DFT results

Formula & System & Theory & Remark & Result \\
\hline
interstitially incorporated Ba in amorphous La$_2$O$_3$ & charge +2, mean over cells' lowest sites & r2SCAN meta-GGA & this method missed its lab check; a learned potential made the glass & nearest-neighbour distance from Ba 2.51 Å \\
SiCl$_4$(ads) → SiCl$_3$(ads) + Cl(ads) on Si-terminated NbSi$_2$(10$\bar{1}$2), CH$_3$O-precovered at 3.9 nm⁻² & 1.53 nm² cell & harmonic transition-state theory on r2SCAN+rVV10//rev-vdW-DF2 & the same calculation in rev-vdW-DF2 missed its lab check on clean surfaces' barriers; may be too fast, as any rise to the separated fragments isn't counted & log₁₀ of the forward rate constant k$_f$ (s⁻¹) at 200 °C 6.8; log₁₀ of the forward rate constant k$_f$ (s⁻¹) at 300 °C 7.7; log₁₀ of the forward rate constant k$_f$ (s⁻¹) at 400 °C 8.4; log₁₀ of the reaction probability per gas-surface collision at 300 °C, without blocking by the layer -4.7 \\
atomic N adsorbed on Ru(0001) precovered with 1.3 dmpd per nm² & 1.59 nm² cell, dmpd: 2,4-dimethylpentadienyl & rev-vdW-DF2 & this method missed its lab check on clean surfaces & ΔE$_f$ [NH$_3$(g)/H$_2$(g) reference] -0.40 eV \\
reaction Cu(hfac)2* → Cu(CF3C(O)CC(CF3)O)(hfac)* + H* on Al-terminated θ-CuAl2(001) precovered with 10.9 H per nm² & 1.83 nm² cell, hfac: hexafluoroacetylacetonate & optB88-vdW//rev-vdW-DF2 & the same calculation in rev-vdW-DF2 missed its lab check on clean surfaces' barriers; the surface itself rearranges; the layer rearranges into a higher form than its reference, and a lower one may exist; it may split as it lands; the barrier may be too high, as the path starts above the reactants' lowest state; a lower path, on which other bonds change too, may exist; further bonds break past the saddle & transition-state energy relative to the adsorbed reactant 3.67 eV \\